Computed values

According to HSE06, an H-containing Si vacancy near the interface of HfO2 on (001) Si (distance from interface 1 3.1 Å, within Si, upper (001) face adjoining HfO2) (remark: one site in one model; the passivant doesn't stay bonded at the defect; the defect moves or rebonds away from this site; its depth differs with its charge) has a total spin magnetization in charge state +1 of 0.00 Bohr magnetons, a nearest-neighbor distance of the H atom, to O, charge state +1 of 0.975 Å and an intrinsic atomic orbital charge, H atom, q = +1 of 0.37 e.
According to r2SCAN+rVV10, Si2Cl6 on Ge(100)-(2×1) with each dimer atom capped by a single H (molecular adsorption, coverage 0.78 nm⁻²) has a shortest adsorbate-surface Si(ads)···H(surf) contact (non-bonded) of 2.61 Å, a largest change in Si-Si bond length on adsorption of 0.034 Å and a largest Δr(Si–Cl) upon adsorption of 0.009 Å.
According to PBE0-D3(BJ) on r2SCAN+rVV10 geometries, the reaction Si-N + HBr → Si-Br + H-N of one molecule with one Si-N bond in a-SiBCN (8 at.% H, Si28B24N54C8H10 supercell) (single typical site: bond length 1.69 Å, Si under attack with 3 N and 1 C neighbors, departing N with 1 H and 2 Si neighbors at 110° and 123° to the bond) (remark: the glass is a bond-switching model; this glass's gap and easiest reactions may be those of defects; the molecule splits at another bond first) has a calculated Γ–Γ gap of the periodic cell in the product configuration of 4.22 eV.
According to r²SCAN, the vacancy-vacancy pair (V_O–V_O) in hafnium orthosilicate (I4_1/amd, #141) (charge state -2) (remark: the vacancy's electrons may be shared out unevenly) has a Bader charge of one O atom 4.2 Å from the defect center of -1.49 e.